[r2SCAN on HSE06 geometries] monoclinic indium gallium zinc oxide [#10], substitutional Ir impurity at the Ga site (IrGa), Ga and Zn ordered in rows, charge +1, spin 1/2, about Cs symmetry, nucleus: In with 6 O at 2.16 to 2.23 Å, 5.0 Å from the atom with the most spin, mean of 2 alike (remark: the isotropic part lacks core polarization): isotropic hyperfine coupling constant a_iso for ¹¹⁵In = 4.87 MHz, anisotropic ¹¹⁵In hyperfine interaction constant b (A∥ = a + 2b) = 0.20 MHz
[rev-vdW-DF2 on r2SCAN+rVV10 geometries] densified amorphous SiO2, one He atom, at one cell's lowest site, centred 2.64 Å from the nearest atom of the undisturbed glass, closest contact He to O 2.68 Å (remark: not checked against measurements; the glass is a bond-switching model): E_sol (vs. free gas, < 0 if bound) = 0.02 eV